First-principles data

crystal  space group  case  method  substitution energy [eV]
monoclinic Sb2SSeI2  #11  Ti-for-Sb substitution (TiSb) (3-fold site), site fraction 1/8  PBE+D3(BJ)  -1.2
A-type Y2O3  P-3m1  La substituting for Y, 1 in 18  PET-OMAD-S+D3(BJ) (machine-learned potential)  2.7